DFT (r2SCAN) run on trigonal In4GaAlN6 (P3m1, no. 156) finished: enthalpy of formation = -0.35 eV atom⁻¹
hybrid DFT (HSE06) run on monoclinic Mg2CdHgZnS5 (Cm, no. 8) finished: enthalpy of formation = -1.02 eV atom⁻¹
r²SCAN-L run on cubic CdCoNiPb (F-43m, no. 216) finished: enthalpy of formation = 0.31 eV atom⁻¹
PET-MAD-S 1.6 (machine-learned potential) run on orthorhombic SrCaMgP2 (Cmc2_1, no. 36) finished: enthalpy of formation = -1.27 eV atom⁻¹
PET-OMat-S (machine-learned potential) run on tetragonal HfZr2VN4 (I4/mmm, no. 139) (remark: not the ground state) finished: enthalpy of formation = -1.58 eV atom⁻¹
PET-OMat-S (machine-learned potential) run on Ag2Cu3Zn (P4/mmm) finished: enthalpy of formation = 0.03 eV atom⁻¹
r²SCAN+D3(BJ) run on rhombohedral SrMgCdAs2O8 (R3, no. 146) finished: enthalpy of formation = -2.06 eV atom⁻¹
SevenNet-0 (machine-learned potential) run on rhombohedral KAsF6 (R-3, no. 148) finished: enthalpy of formation = -2.39 eV atom⁻¹
hybrid DFT (HSE06) run on Nb5Ni (P4/mmm) finished: enthalpy of formation = 0.01 eV atom⁻¹
DFT (LDA) run on orthorhombic In2SnO5 (Cmcm, no. 63) (remark: doubtful: it includes the strain energy of another functional's geometry) finished: enthalpy of formation = -1.94 eV atom⁻¹
DFT (r2SCAN) run on cubic MgYPd2 (Fm-3m, no. 225) finished: enthalpy of formation = -0.81 eV atom⁻¹
PET-OMat-S (machine-learned potential) run on tetragonal Pd2Ag2Al (I4/mmm, no. 139) finished: enthalpy of formation = -0.49 eV atom⁻¹